Computed values

1. α-cristobalite SiO2(101) with 4.9 single silanols per nm², band of the bend of OH bonded to Hf and Si (the lower in wavenumber of 2 such; one mode per cell) at the reacting site before the step Hf-O-H* + TiCl4 → Hf-O-TiCl3* + HCl (earlier: HfCl4 binds at O-H and loses Cl as HCl, then H2O replaces the grafted group's Cl with OH, releasing HCl (three times)), 1.6 nm² cell: rev-vdW-DF2 (remark: not checked against measurements; less sure, as it couples to atoms that were held) infrared intensity (per cell, field normal to the surface) 22 km/mol